cubic Ru2FePb in Fm-3m by PBE → volume 16 Å³ per atom
hexagonal TaMoN2Cl2 in P-6m2 by PBE+D3(BJ) → density 7.397 g/cm3, average distance from each atom to its closest neighbor 2.289 Å, lattice parameter along the a axis 3.019 Å, unit-cell parameter c 10.69 Å, ⟨d_NN⟩ (N site, 3-fold coordination) 2.076 Å
Na2TaNbO6 in P4/mmm, +3.6% uniaxial strain along [110], other dimensions held by LDA (remark: doubtful) → E_strained − E_unstrained 16.47 meV/atom
SrPbZr2O6 in P4/mmm by r2SCAN (remark: doubtful) → electron effective mass 0.82 m_0
orthorhombic Nb2WRuO8 in Pmmm by PBE → mean density of states in a window of roughly ±0.4 eV centred on E_F 0.430 states/eV per atom
rhombohedral ordered Sn0.2Ge0.4Si0.4 in R3m, biaxial ε_∥ = -1.2%, (0001) plane by WC → mean density of states in a window of roughly ±0.2 eV centred on E_F 0.178 states/eV per atom
triclinic LiMnO2 in P-1, biaxial ε_∥ = -4.5%, (001) plane by PBE → electron effective mass 1.89 m_0
tetragonal W2Si3C5 in I-4m2, biaxial ε_∥ = -2%, (001) plane by r2SCAN+rVV10 (remark: doubtful: the average over energy may be far from the value at the Fermi level itself, and can even change the other way) → mean density of states in a window of roughly ±0.2 eV centred on E_F 0.347 states/eV per atom